With rSCAN, we obtain for molybdenum tetraphosphide (MoP4) [C2/m] (remark: doubtful: it includes the strain energy of another functional's geometry) a formation energy of -0.34 eV per atom.